Calculated properties

formula, space group, system, functional, remark, result
the gas-phase dissociation CHBr⁺ → CH⁺ + Br, -, -, ωB97M-V//ωB97X-D3(BJ), not checked against measurements, reaction energy for dissociation at 0 K 4.98 eV
reaction Ni(tmeda)Cl2(g) + 2 SiH2Cl2(g) → NiSi(s) + tmeda(g) + SiCl2(g) + 4 HCl(g), -, tmeda: tetramethylethylenediamine, rev-vdW-DF2, "this method missed its lab check, putting depositions too far uphill", "reaction energy without zero-point or thermal corrections 2.42 eV; Δ_rG at 200 °C, p_i = 1 bar for every gas 0.11 eV; Δ_rG at 300 °C, p_i = 1 bar for every gas -0.33 eV; Δ_rG at 400 °C, p_i = 1 bar for every gas -0.76 eV"
unmodified tungsten (110), -, "ordered monolayer of the carboxylic acid C13H26O2 (R-COOH → RCOO* + ½ H2, R = dodecyl), 4.72 molecules per nm², 1 per cell", rev-vdW-DF2, this kind of calculation missed its lab check; such tilts were far too large, tail-group tilt (from surface normal) 32 degrees
amorphous phase of In-Ga-Zn-O with 3:1:2 cation stoichiometry, -, "O atom (bonded to 2 In and 1 Ga; 2.81 Å from the defect) at an O vacancy holding two H (charge 0; as two H on metals; the missing O was bonded to 4 In; nearest metals In at 1.9 Å, In at 2.2 Å, In at 2.4 Å, In at 2.4 Å and Ga at 3.4 Å)", r²SCAN, not checked against measurements; a learned potential made the glass; with the core hole its sign may differ, O 1s XPS binding energy shift (initial-state approximation) referenced to the mean of all O sites in the defect-free film 0.25 eV; change in the atom's initial-state O 1s binding energy on introducing the defect 0.16 eV
gaseous AgCl(PMe3), -, name: chloro(trimethylphosphine)silver, ωB97M-V//ωB97X-D3(BJ), -, Cl 3p character of the orbital vacated on vertical ionization 90 %; Ag 4d character of the orbital vacated on vertical ionization 8 %; r_rms of the orbital vacated on vertical ionisation 1.4 angstrom
reaction SnBr₃I(g) + e⁻ → SnBr₃⁻(g) + I(g), -, -, B2GP-PLYP-D3(BJ)//ωB97X-D3(BJ), not checked against measurements, minimum energy thermochemically required for the reaction at 0 K -1.66 eV
tetragonal P42/nmc HfO₂ with Mg substituting 6.25% of the cation sites and charge-compensating vacancies on 3.12% of the O sites, -, "stress-free, one quasi-random Hf30Mg2O62 cell", r2SCAN+rVV10, "the tetragonal cell is distorted, and is tetragonal only on average", average Bader charge of Mg 1.77 e; average Bader charge of Hf 2.73 e; average Bader charge of O -1.38 e
pristine (100) surface of TiN, -, "inhibitor layer of butanethiol (bound by BuSH → C4H9S* + ½ H2), 1.78 nm² cell", optB88-vdW//r2SCAN+rVV10, r2SCAN+rVV10 missed its lab check on layers' densities and losses; its electronic state is in doubt, "full-layer coverage, until sites run out or further molecules gain over 0.7 eV less than the first 5.6 molecules per nm²"
slab of Si₀.₅Ge₀.₅(100)-(2×1) with one Cl at each end of every surface dimer, -, "one impact of a neutral 25 eV Ar atom, incident along the normal, on a line that passes 1.58 Å from Cl 1.9 Å above the top and 1.82 Å from Si 2.5 Å below the top, slab at 0 K", r2SCAN molecular dynamics, "not checked against measurements; one trajectory, not a mean", number of unhealed bond breaks in the slab 0.00
"MoOI₂ adsorbate on Mo₃Si(110), Si-terminated", -, -, RPBE//rev-vdW-DF2, the same calculation in rev-vdW-DF2 missed its lab check, "energy of adsorption (negative = exothermic) -2.82 eV; formation energy (reference phases: Mo(s), HI(g), H₂O(g), H₂(g)) -2.39 eV"
"loss of one H atom from adsorbed AlH₂Cl to the Ru(0001) surface, leaving AlHCl* and H*", -, -, harmonic transition-state theory on optB88-vdW//rev-vdW-DF2, the same calculation in rev-vdW-DF2 missed its lab check on barriers, "log10(k_rev/s⁻¹) at 300 °C, per site at unit coverages 12.7; base-10 logarithm of the reactive sticking coefficient at 300 °C 0.0"
NBN on the (211) surface of iridium, -, -, optB88-vdW//rev-vdW-DF2, the same calculation in rev-vdW-DF2 missed its lab check, "formation energy referenced to gas-phase NH₃, BH₃ and H₂ -0.64 eV"
"amorphous Si₃N₄ film surface with NH₂ and NH site densities of 4.3 and 4.3 nm⁻², respectively", -, "reaction N-H* + Ru(EtCp)2 → N-Ru(EtCp)* + EtCpH (Ru(EtCp)2 = bis(ethylcyclopentadienyl)ruthenium) at a full inhibitor layer of HCOOH (bound by HCOOH + NH2* → CHO2* + NH3; 4.3 per nm²), less one molecule per cell,, 1.16 nm² cell", r2SCAN+rVV10, an unconfirmed saddle; one patch of a glass that a learned potential made; the slab has a lower form, transition-state Bader charge of the reacting N atom -2.05 e; transition-state Bader charge of the reacting H atom 0.34 e; transition-state Bader charge of the reacting Ru atom 0.78 e; transition-state Bader charge of the reacting C atom -0.16 e
o-HfO₂, Pca2₁, "O vacancy (VO), charge -1, spin 1/2, on the O site with 4 Hf at a mean 2.18 Å, about C1 symmetry, nucleus: Hf with 6 O at 2.05 to 2.23 Å, 3.22 Å from the atom with the most spin", HSE, "hardly checked against measurements for such a metal; the electron may be partly the host's own; the orbital term is left out, and may be large; the isotropic part lacks core polarization", smallest-magnitude principal value of the ¹⁷⁷Hf hyperfine tensor 2.00 MHz; principal component of A(¹⁷⁷Hf) with the second-largest magnitude -4.72 MHz; largest-magnitude principal value of the ¹⁷⁷Hf hyperfine tensor 16.1 MHz
ionization equilibrium [WO₂(C₃H₂O₄)(OH)(H₂O)]⁻ ⇌ H⁺ + [WO₂(C₃H₂O₄)(OH)₂]²⁻ in water, -, "ligand, in any protonation state: malonate", ωB97M-V/C-PCM//B3LYP-D4 with no outer waters and a literature proton hydration energy, the same calculation in ωB97M-V/SMD missed its lab check, −log K_a at 25 °C 5.8
monoclinic ZrO₂, P2₁/c, "Fe-on-Zr substitution (FeZr), charge 0, spin 2, about C1 symmetry, nucleus: O with 3 Zr at 2.10 to 2.20 Å and 1 Fe at 2.31 Å, 2.31 Å from the atom with the most spin", HSE, the ground state is unsure, ¹⁷O Fermi contact term -9.62 MHz; ¹⁷O anisotropic HFCC A_aniso (A∥ = A_iso + 2A_aniso) -2.79 MHz; nuclear quadrupole coupling constant of ¹⁷O -1.25 MHz; EFG asymmetry parameter η 0.22; net unpaired spin inside the atomic Voronoi polyhedron 0.054 electrons; site-projected net spin of s character (PAW sphere) 0.005 electrons